First-principles data

crystal & symmetry & case & functional & remark & average electron effective mass [m_e] \\
\hline
GeI2 & P63mc & sheet, 1 layer & rVV10 & - & 0.23 \\
orthorhombic Ge$_2$STe & Pmc2$_1$ & 2D sheet, 4 ML & rSCAN & doubtful & 0.55 \\
tetragonal CsKMg$_2$As$_2$ & P4mm & - & PBEsol & - & 0.14 \\
YSc2InN4 & P2/m & - & r2SCAN & - & 0.33 \\
Y4N2STe2 & C2/m & - & r2SCAN & - & 0.63 \\
monoclinic Mg$_2$Cd$_2$S$_3$Se & Cm & - & PBEsol & - & 0.18 \\
monoclinic Ca$_6$SeTe$_4$S & C2/m & - & r2SCAN & doubtful & 0.39 \\
ZrSnSSe3 & Pm & sheet, 1 layer & rev-vdW-DF2 & - & 0.56 \\
rhombohedral Ti$_2$Ru$_3$Sb$_2$ & R3m & - & PBEsol & - & 0.66 \\
cubic BaCaY$_4$O$_8$ & F$\bar{4}$3m & - & AK13 & - & 0.91 \\
tetragonal Na$_4$InBr$_5$ & I4/m & - & r2SCAN+rVV10 & - & 0.43 \\
LaH2I & P-3m1 & sheet, 2 layers & r2SCAN+D3(BJ) & - & 1.21 \\
tetragonal Cd$_4$ZnS$_4$Te & I$\bar{4}$m2 & - & r2SCAN & - & 0.14 \\
Fr4RbBr5 & Immm & - & r2SCAN+rVV10 & - & 0.34 \\
B4CO4 & I-4 & - & r2SCAN+D4 & - & 0.54 \\
cubic LaCrF$_6$ & Fm$\bar{3}$m & - & PBEsol+U & doubtful & 1.87 \\
monoclinic Sr$_3$V$_2$O$_8$ & C2 & - & rMS-RPBEl & doubtful & 2.23 \\
orthorhombic GaAlSb$_2$ & Pmn2$_1$ & - & rev-vdW-DF2 & - & 0.14 \\
orthorhombic Zn$_3$TeS$_2$ & Cmc2$_1$ & - & r2SCAN & - & 0.16 \\
monoclinic GaSc$_2$Al$_2$N$_5$ & C2/m & - & PBEsol & - & 0.41 \\
monoclinic Ag$_2$SiTe$_3$ & Cc & - & MS0 & - & 0.09 \\
orthorhombic BaMgO$_2$ & Pnma & - & r2SCAN & - & 0.56 \\
rhombohedral BaPbZr$_2$O$_6$ & R3 & - & TM & - & 1.29 \\
monoclinic Ag$_2$CdSiSeTe$_3$ & Cm & - & PBEsol & doubtful: the gap is so narrow that the bands may be inverted & 0.06 \\